When InN (P63mc) with S on 2.78% of the N sites (8.9×10²⁰ cm⁻³) (periodic array of neutral dopants, at the undoped r2SCAN lattice, no spin-orbit coupling) is calculated with LAK on r2SCAN geometries (remark: not checked against measurements), the electron–dopant scattering potential (rms matrix element × cell volume) for states 0.55 Å⁻¹ apart and 1.44 eV from the band edge is 33 eV Å³.

When the ligand transfer F* + HCl → Cl* + HF, which hands Cl to the added Ga atom (originally bonded to 6 F) on GaF3(01-12) plus one GaF3 unit (surface area of 2.01 nm² per cell) is calculated with ωB97M-V//r2SCAN+rVV10 (remark: r2SCAN+rVV10 missed its lab check on barriers; a barrierless path may exist; a surface atom is also pulled from its site; the product has a lower form; the saddle may be that of another motion), the overall activation barrier including product desorption (maximum energy increase from any state to a subsequent one) is 1.32 eV.

We ran harmonic transition-state theory on r2SCAN+rVV10//rev-vdW-DF2 on RhF6* dissociation to RhF5* and F* on the Al/Rh-terminated RhAl(110) surface at a preadsorbed C2H5 coverage of 4.0 nm⁻² (in-plane cell area 1.01 nm²) (remark: the same calculation in rev-vdW-DF2 missed its lab check on clean surfaces' barriers; the layer rearranges into a higher form than its reference, and a lower one may exist; an adsorbed state may be short-lived; it may split as it lands; may be too fast, as any rise to the separated fragments isn't counted) and found that its log10 of the forward rate constant in s⁻¹ at 200 °C is 13.0, its log10 of the forward rate constant in s⁻¹ at 300 °C is 13.1 and its log10 of the forward rate constant in s⁻¹ at 400 °C is 13.1.

When an In atom (bonded to 4 O; to 5 O without the defect; 3.70 Å from the defect) at an O vacancy with two H 4.0 and 5.8 Å away (charge +2; as one H on metal and a hydroxyl; the missing O was bonded to 3 Ga; the metals nearest to the vacant site are Ga at 2.1 Å, Ga at 2.2 Å, Ga at 2.6 Å, Ga at 2.8 Å and Ga at 3.0 Å) in amorphous In-Ga-O with In:Ga = 1:5 is calculated with LAK on r2SCAN geometries (remark: such values missed their lab check, which had only other elements; a learned potential made the glass; includes a lasting rearrangement of the glass), the ¹¹⁵In nuclear quadrupole coupling constant (C_Q) is 189 MHz.

When a defect pair of a niobium-on-hafnium substitution and a fluorine interstitial defect in monoclinic HfO2 (charge +1, spin 1/2, about C1 symmetry, nucleus: Nb with 7 O at 1.90 to 2.28 Å, part of the defect, 3.88 Å from the atom with the most spin) is calculated with DD-PBE0 on HSE06 geometries (remark: transition-metal guests' couplings missed their lab check), the isotropic hyperfine parameter a(⁹³Nb) is 0.64 MHz and the axial part (A∥ − A_iso)/2 of the niobium-93 hyperfine tensor is 0.32 MHz.

We ran DD-r2SCAN on S on O's site next to a vacancy of Ga in beta-Ga2O3 (C2/m) (on the Ga site with 4 O neighbours at a mean 1.84 Å and the O site with 3 Ga neighbours at a mean 1.87 Å, net spin 0 μB at charge +3 and 1 μB at charge +2) (remark: it has rearranged away from the named sites; the same atoms are lower as another defect; one charge is never the lowest (negative U)) and found that its transition level ε(2+/3+) measured from the VBM is 4.11 eV and its transition level ε(2+/3+) measured down from the CBM is 1.44 eV.

We ran r2SCAN on HSE06 geometries on a defect pair of a calcium-on-yttrium substitution and a hydrogen interstitial defect in cubic O3Y2 (Ia-3) (charge -1, spin 1/2, on the Y site with 6 O at a mean 2.28 Å, about C1 symmetry, nucleus: O with 4 Y at 2.26 to 2.31 Å and 1 H at 2.51 Å, 2.51 Å from the atom with the most spin) (remark: this charge is never the stable one) and found that its ¹⁷O nuclear quadrupole coupling e²Qq/h is -0.92 MHz and its Voronoi spin population of the atom is 0.053 electrons.

When the 48 Zn atoms in amorphous Ga-Zn-O with Ga:Zn = 1:2 (defect-free quenched configuration #5) is calculated with r²SCAN (remark: such values missed their lab check; a learned potential made the glass), the ⁶⁷Zn C_Q magnitude averaged over all sites is 25.8 MHz, the mean absolute ⁶⁷Zn C_Q of the 3 ZnO3 sites is 54.0 MHz and the mean absolute ⁶⁷Zn C_Q of the 43 ZnO4 sites is 23.9 MHz.

When the gas-phase dissociative ionization e⁻ + WCl5(NEt2) → WCl5⁺ + NEt2 + 2 e⁻ is calculated with r2SCAN-D4//ωB97X-D3(BJ) (remark: not checked against measurements), the reaction threshold energy from thermochemistry at 0 K is 10.52 eV.

We ran r²SCAN on vacancy-mediated hafnium diffusion in ruthenium silicide RuSi (Pm-3m) (replacing ruthenium, with a ruthenium-site vacancy as its partner) (remark: not checked against measurements; an upper bound; activation energies built on it missed their lab check) and found that its activation energy for migration in three dimensions is 3.38 eV and its energy of the highest solute–vacancy exchange transition state above the lowest-energy solute–vacancy pair is 2.91 eV.

When an excess carbon atom in a-MoN (in one cell, at the highest saddle of the easiest endless path, with nearby atoms Mo 1.91, N 1.95, Mo 2.07, Mo 2.22 Å away, without zero-point energy) is calculated with PBEsol on rescaled r2SCAN geometries (remark: not checked against measurements; the glass itself settled at a saddle, which makes this unsure; for H in metallic glasses such barriers are mostly above the measured ones; a learned potential made the glass), the E_a,perm per atom (diamond reference) is 2.63 eV and the E_a for diffusion is 2.83 eV.

When an extra W atom in hydrogenated amorphous silicon carbonitride (SiCN:H) with 39% H (charge +3, mean over cells' lowest sites) is calculated with r²SCAN (remark: this method missed its lab check; the glass is a bond-switching model), the d_min(W–X), X = any neighbouring atom is 1.75 Å.

We ran r2SCAN+rVV10 on the band of the Ge-H stretch of GeH bonded to three Si (one mode per cell) at the reacting site after the step O-H* + MoO2Cl2 → O-MoO2Cl* + HCl on Si0.5Ge0.5(100) with every dimer's Si capped by OH and its Ge by H, the OH groups on alternate sides of the row (in-plane cell area of 1.2 nm²) (remark: one random arrangement of the alloy; the product may have lower forms) and found that its vibrational frequency in the harmonic approximation is 2086 cm^-1, its fundamental frequency in the Morse oscillator model is 2007 cm^-1 and its harmonic wavenumber with deuterium substituted for hydrogen is 1485 cm^-1.

We ran r2SCAN on rescaled PBEsol geometries on a free-standing 2.94 nm thick (100) film of Co (Fm-3m) (17 atomic layers, 300 K, current along [001]) (remark: not checked against measurements; a lower magnetic state may have been missed) and found that its Sharvin conductance per unit width with E_F shifted by -0.2 eV is 46.2 G₀/nm, its Sharvin conductance per unit width with E_F shifted by -0.1 eV is 46.0 G₀/nm, its Sharvin conductance per unit width with E_F shifted by +0.1 eV is 46.7 G₀/nm and its Sharvin conductance per unit width with E_F shifted by +0.2 eV is 48.6 G₀/nm.

We ran r2SCAN+rVV10 on the band of the symmetric Si-C stretch of CH3 bonded to Si (one mode per cell) at the reacting site after the step O-H* + SiMe3(NMe2) → O-SiMe3* + HNMe2 on OH/H-terminated AlN(10-10) (one OH on each surface Al, one H on each surface N) (in-plane cell area of 0.9 nm²) (remark: the product may have lower forms) and found that its vibrational frequency in the harmonic approximation is 648 cm^-1.

When C on O's site in hexagonal La2O3 (P-3m1) (net spin 1 μB at charge +5 and 0 μB at charge +4, in a metastable form at charge +5) is calculated with r²SCAN (remark: it has rearranged away from the named sites; one charge is never the lowest (negative U); an unsure charge correction; one charge would lose its carrier to a band; from an extrapolated curve; such barriers missed their lab check, and real ones can be far lower), the classical barrier to electron trapping by the defect in charge state +5, from configuration-coordinate curves is 1.31 eV and the Marcus barrier height for electron trapping at the defect with charge +5 is 1.75 eV.